Computed values

surface decomposition of SiHBr2* to SiBr2* + H* on the Si termination of TiSi2(111) in the C54 phase; optB88-vdW//rev-vdW-DF2 (remark: the same calculation in rev-vdW-DF2 missed its lab check); forward barrier E_a,fwd, referenced to the adsorbed reactant 0.27 eV